formula & symmetry & case & method & result \\
\hline
orthorhombic Ni1 Si1 & #62 & on the lattice of PtSi & PBE+SOC & electronic density of states near the Fermi level (within about 0.4 eV) 0.384 states/eV per atom \\
orthorhombic Co1 Si2 V1 & #47 & - & DFT-PBE & bulk modulus K 188 GPa \\